First-principles data

## amorphous Si3N4 surface terminated with 4.3 NH2 and 4.3 NH per nm², etch step (*N)2SiF2 + HF(g) + H2O(g) → (*N)SiF3 + *NH + H2O(g) (HF breaking the Si-N back bond, with H2O as the proton's relay; once the site has reacted with 1 HF), site: Si, initial bonds: F 1.59 Å, F 1.60 Å, N 1.71 Å, N 1.73 Å, bond broken: 1.71 Å, cell area: 1.16 nm²
HSE06-D3(BJ)//r2SCAN+rVV10 results
remark: one patch of a glass that a learned potential made; one site of one small amorphous model; the surface is metastable, as it has a lower form
calculated electronic gap of the starting thin slab model, counting surface states: 4.60 eV
E_HOMO (slab, before reaction, vs. vacuum): -5.65 eV
lowest unoccupied level of the slab relative to the vacuum level before reaction: -1.05 eV

## aluminum nitride, H interstitial defect complexed with a Sc-on-Al substitution, net magnetization 0 μB (q = +1), 1 μB (q = 0), metastable geometry for q = 0
DD-r2SCAN results
remark: one charge is never the lowest (negative U); such values missed their lab check
reorganisation energy λ for q = +1, starting at the q = 0 equilibrium geometry: 1.21 eV
Huang–Rhys S of the final charge state +1 after a vertical transition at the geometry of charge state 0: 21
effective vibrational energy ħΩ of the charge +1 state along the +1/0 configuration coordinate: 53 meV
reorganisation energy λ for q = 0, starting at the q = +1 equilibrium geometry: 0.97 eV
Huang–Rhys S of the final charge state 0 after a vertical transition at the geometry of charge state +1: 17
effective vibrational energy ħΩ of the charge 0 state along the +1/0 configuration coordinate: 51 meV

## clean rutile GeO2(110), ordered monolayer of the amine C8H19N (R-NH2 → RNH2*, R = octyl), 2.8 molecules/nm², 1 per cell
r2SCAN+rVV10 on rev-vdW-DF2 geometries results
remark: this kind of calculation missed its lab check; sensitive to the slab's thickness; such changes were mostly too negative
ΔWF upon coating (vacuum-level offset, band bending not included): -2.84 eV

## Si–O scission in Si(OH)3-OH by HF(aq), associative pathway, 4 additional explicit waters, etchant concentration 1 mol/L
r2SCAN-D4/SMD//B3LYP-D4 results
remark: this method missed its lab check
ΔG(separated reactants → reactant complex) at 25 °C: 10.3 kJ/mol
Gibbs free energy of the first transition state (Si-F bond formation) relative to the separated reactants at 25 °C: 51.2 kJ/mol
G_rel of the 1st intermediate (adduct, T = 25 °C, referenced to separated reactants): 25.5 kJ/mol
relative free energy at 25 °C of the adduct formed as the second intermediate, with the sum of the isolated reactants set to zero: 15.2 kJ/mol
ΔG‡ for Si-O bond cleavage via TS3 measured from the separated reactants at 25 °C: 25.2 kJ/mol
G(product complex) − G(separated reactants) at 25 °C: -8.1 kJ/mol

## interstitial H near the HfO2/GaAs(110) interface, 1.9 Å into the GaAs from interface 2, the lower (110) face of GaAs against HfO2, bonded to 1 As + 1 Ga at charge +1, bonded to 1 Ga at charge -1, Fermi level at the VBM of GaAs, against H2 molecules
DFT-r2SCAN results
remark: one site in one model; not checked against measurements
formation energy of the defect with charge q = 0: 1.70 eV

## indium gallium zinc oxide (space group #160), Ge-on-In substitution, ordered model, q = +1, n_def = 1×10²⁰ cm⁻³, T = 300 K, BTE-RTA without phonon-carrier scattering
HSE06 (partly with r2SCAN force constants) + T-matrix and Boltzmann transport results
remark: the same calculation in r2SCAN missed its lab check on dopants that give free carriers; the defect's scattering is probably a little low; the real, disordered material conducts heat much less well
phonon mean free path at 50% cumulative thermal conductivity: 170 nm

## monoclinic zirconia (space group #14), F interstitial defect complexed with a La-on-Zr substitution, charge -2, atom: O with 3 Zr at 2.01 to 2.89 Å, 1 La at 2.37 Å, 1 F at 2.40 Å and 1 O at 2.41 Å, 2.4 Å from the defect
PBEsol ΔSCF on r2SCAN geometries results
remark: such values missed their lab check
ΔEB(O 1s) relative to the same site in the perfect lattice: -0.91 eV
O 1s BE shift referenced to the mean over O sites in the pristine host: -1.13 eV

## Ir(111) (clean surface), ordered monolayer of the phosphonic acid C10H6F17O3P (R-PO(OH)2 → RPO3H* + ½ H2, R = 1H,1H,2H,2H-perfluorodecyl), 2.62 molecules/nm², 1 per cell
BEEF-vdW on rev-vdW-DF2 geometries results
remark: this kind of calculation missed its lab check; such changes were mostly too negative
work function shift relative to the uncoated surface: -1.21 eV